{"compound": "BaBe2P2", "space_group": "I4/mmm", "method": "HSE12", "calculated band gap [eV]": 1.07}
{"compound": "ordered In0.25Ga0.75P0.5As0.5", "space_group": "P3m1", "system": "external pressure of 4 GPa", "method": "GGA-PBEsol", "calculated band gap [eV]": 0.72}